First-principles data

crystal  system  theory  remark  passivation reaction energy (negative if exothermic) exchanging atoms with black P and graphite (Fermi level at mid-gap of 4H-SiC) [eV]
C dangling bond (backed by three Si, a C adatom over a second-layer C) with P in place of the C near the interface of SiO2 on the polar faces of 4H-SiC  0.4 Å into the amorphous SiO2 from interface 1, the Si face, (0001), of 4H-SiC against SiO2  r2SCAN meta-GGA  one site in one model; not checked against measurements  -2.48